| crystal | case | method | Mo–Te nearest-neighbour bond length for charge 0 [Å] | displacement of Mo from the lattice site in charge state 0 [Å] |
|---|---|---|---|---|
| tellurantimony (Sb2Te3) | Mo on the Sb site (Mo(Sb)) | r²SCAN+rVV10 | 2.84 | 0.23 |